DFT results

Within r2SCAN-D4//ωB97X-D3(BJ), the gas-phase dissociative electron attachment e⁻ + BCl2(StBu) → BCl2 + StBu⁻ (remark: not checked against measurements) is found to have a thermochemical threshold energy at 0 K of 2.24 eV. the gas-phase ion-pair formation e⁻ + Me2NNH2 → CH3N(CH2)NH2⁺ + H⁻ + e⁻ (parent molecule: 1,1-dimethylhydrazine) was studied in PBE0-D3(BJ)//ωB97X-D3(BJ) (remark: not checked against measurements), where its thermochemical threshold energy at 0 K equals 8.82 eV. the gas-phase dissociative electron attachment e⁻ + SiCl(NMe2)2 → Si(NMe2)2 + Cl⁻ was studied in r2SCAN-D4//ωB97X-D3(BJ) (remark: not checked against measurements), where its thermochemical threshold energy at 0 K equals -0.40 eV. Within PBE0-D3(BJ)//ωB97X-D3(BJ), the O-loss channel forming NbH⁻ in DEA to gaseous Nb(O)H (remark: not checked against measurements; a ground state's spin is unsure) is found to have a thermochemical threshold energy at 0 K of 6.83 eV.